{"formula": "tetragonal CsPO2N2H4", "sg": "P43212", "xc": "DFT (r2SCAN)", "remark": "with a line 80% as strong at 754 cm⁻¹", "dominant Raman peak position (700–1400 cm⁻¹ window) [cm⁻¹]": 1058}